| compound | case | functional | remark | result |
|---|---|---|---|---|
| a-InGaZnO (In:Ga:Zn = 2:3:1) | O atom (bonded to 1 In, 1 Ga and 1 Zn; to 1 In, 2 Ga and 1 Zn without the defect; 3.37 Å from the defect) at an O vacancy holding one H (charge +1; as H on metal; the missing O was bonded to 2 In and 2 Ga; nearest metals Ga at 1.9 Å, Ga at 2.2 Å, In at 2.4 Å, In at 2.4 Å and Zn at 3.5 Å) | HSE06 on r²SCAN geometries | such values missed their lab check; a learned potential made the glass | nuclear quadrupole coupling constant C_Q of ¹⁷O -4.00 MHz |
| a-InGaZnO (In:Ga:Zn = 2:1:3) | O atom (bonded to 1 In, 1 Ga and 2 Zn; 2.66 Å from the defect) at an O vacancy holding one H (charge -1; as H on metal; the missing O was bonded to 2 In and 1 Ga; nearest metals In at 1.9 Å, Ga at 1.9 Å, In at 2.4 Å, Zn at 2.6 Å and Zn at 3.3 Å) | r²SCAN | such values missed their lab check; a learned potential made the glass; it may ionize in a larger cell; metals trap two of the electrons, and in HSE06 such forms are almost never as stable as charge +1 | nuclear quadrupole coupling constant C_Q of ¹⁷O 2.25 MHz; ηQ 0.64 |
| amorphous Ga-Zn-O with Ga:Zn = 5:1 | O atom (bonded to 3 Ga and 1 Zn; 2.40 Å from the defect) at an O vacancy (charge +2; the missing O was bonded to 2 Ga and 1 Zn; nearest metals Ga at 2.0 Å, Ga at 2.1 Å, Zn at 2.5 Å, Ga at 3.6 Å and Zn at 3.7 Å) | HSE06 on r²SCAN geometries | such values missed their lab check; a learned potential made the glass | nuclear quadrupole coupling constant C_Q of ¹⁷O -1.73 MHz |
| a-InGaZnO (In:Ga:Zn = 1:1:2) | O atom (bonded to 2 Ga at 1.79 to 1.80 Å), no defects, quench #7 | r²SCAN with semicore states | such values missed their lab check; a learned potential made the glass; the sign means little, as η is near 1 | nuclear quadrupole coupling constant C_Q of ¹⁷O 4.49 MHz |
| amorphous In2O3 | O atom (bonded to 3 In; to 4 In without the defect; 3.02 Å from the defect) at an O vacancy (charge 0; the missing O was bonded to 4 In; nearest metals In at 1.9 Å, In at 2.1 Å, In at 2.3 Å, In at 2.8 Å and In at 3.9 Å) | LAK on r²SCAN geometries | such values missed their lab check; a learned potential made the glass; the structure isn't a minimum in HSE06; it may ionize in a larger cell | nuclear quadrupole coupling constant C_Q of ¹⁷O 4.35 MHz |
| amorphous In-Ga oxide (In:Ga = 1:2) | O atom (bonded to 2 In and 2 Ga; 3.08 Å from the defect) at interstitial H (charge +1; as a hydroxyl; nearest metals Ga at 2.4 Å, In at 2.6 Å, In at 2.7 Å, In at 2.9 Å and Ga at 3.1 Å) | HSE06 on r²SCAN geometries | such values missed their lab check; a learned potential made the glass | nuclear quadrupole coupling constant C_Q of ¹⁷O -3.48 MHz |
| amorphous In-Zn-O with In:Zn = 1:5 | O atom (bonded to 4 Zn; 3.96 Å from the defect) at interstitial H (charge +1; as a hydroxyl; nearest metals Zn at 2.2 Å, Zn at 2.4 Å, Zn at 2.6 Å, Zn at 2.7 Å and In at 2.8 Å) | HSE06 on r²SCAN geometries | such values missed their lab check; a learned potential made the glass | nuclear quadrupole coupling constant C_Q of ¹⁷O -1.59 MHz |
| a-InGaZnO (In:Ga:Zn = 1:3:6) | O atom (bonded to 1 Ga and 3 Zn; 2.76 Å from the defect) at an O vacancy (charge 0; the missing O was bonded to 2 Ga and 1 Zn; nearest metals Ga at 1.0 Å, Ga at 2.0 Å, Zn at 2.4 Å, Zn at 3.1 Å and Zn at 3.6 Å) | LAK on r²SCAN geometries | such values missed their lab check; a learned potential made the glass; the sign means little, as η is near 1 | nuclear quadrupole coupling constant C_Q of ¹⁷O 1.32 MHz |